Simulation summary

* La₂Si₂O₇ in the amorphous state, reaction La-O + H2S → La-SH + H-O of one molecule with one La-O bond, at one 2.41 Å bond picked for a low transition state, with the attacked La bonded to 7 O, and the leaving O to 1 Si and 2 La at angles of 97° and 121° to the bond, at the transition state: r2SCAN+rVV10 (remark: a learned potential made the glass; other bonds change too; the attacked bond doesn't fully break) Bader charge on the attacked La atom 2.23 e, Bader charge on the leaving O atom -1.49 e, Bader charge on the S atom of the molecule -0.40 e, q_Bader(transferred H) 0.34 e